Calculated properties

a-InZnO (In:Zn = 1:5), Zn atom (bonded to 4 O; 2.54 Å from the defect) at interstitial H (charge +1; as a hydroxyl; nearest metals Zn at 2.4 Å, Zn at 2.5 Å, Zn at 2.5 Å, Zn at 2.6 Å and In at 2.7 Å) by DFT-r2SCAN (remark: not checked against measurements; a learned potential made the glass; without the cell's charged background, about 0.2 eV higher per unit of positive charge; with the core hole its sign may differ) → initial-state Zn 1s binding-energy shift (relative to its element's mean in the defect-free film) -0.25 eV, initial-state Zn 1s binding-energy shift (relative to the same atom without the defect) -0.14 eV
bare m-ZrO2(-111) surface, F atom (bonded to W, and to Zr of the surface; one of 3 alike) of intact adsorbed WF6, 0.75 nm⁻² coverage by PBEsol ΔSCF on r²SCAN+rVV10 geometries (remark: its lab check passed, but had no case like this; at best metastable, as a reacted form is lower) → core-level F 1s binding energy (from the vacuum level of the adsorbate-free surface, calibrated to one measured line) 690.86 eV
amorphous indium gallium zinc oxide with an atomic ratio of In:Ga:Zn = 1:1:4, O atom (bonded to 2 In and 2 Zn at 1.92 to 2.20 Å), pristine structure from quench run 6 by r²SCAN with semicore states (remark: such values missed their lab check; a learned potential made the glass) → quadrupole coupling C_Q of ¹⁷O 1.21 MHz
amorphous Ga-Zn oxide (Ga:Zn = 1:2), Zn atom (bonded to 4 O at 1.91 to 2.12 Å) (the lower in coupling of 2 such), defect-free, quenched sample 7 by r²SCAN with semicore states (remark: such values missed their lab check; a learned potential made the glass) → quadrupole coupling C_Q of ⁶⁷Zn -25.4 MHz